Computed values

Rb2CoH5 (P4/mmm); r²SCAN + spin-orbit coupling; valence-band spin splitting Δv: 0.00 meV; spin-splitting parameter α of the valence band: 0.00 eV Å; magnitude of the conduction-band spin splitting: 0.00 meV; CB spin-splitting coefficient α: 0.00 eV Å
Ca3LaZn4 (P4/mmm); DFT (r2SCAN); ε2 at 0.5 eV excluding the intraband (Drude) term: 97; ε2 at 0.75 eV excluding the intraband (Drude) term: 55; ε2 at 1 eV excluding the intraband (Drude) term: 24; ε2 at 1.25 eV excluding the intraband (Drude) term: 15; ε2 at 1.5 eV excluding the intraband (Drude) term: 15; ε2 at 2 eV excluding the intraband (Drude) term: 12
Cs2NaHoCl6 (Fm-3m); r²SCAN+rVV10; volume: 29.9 Å3/atom
Co4N (Pm-3m); DFT (r2SCAN); electronic DOS at the Fermi energy: 0.98 per eV per atom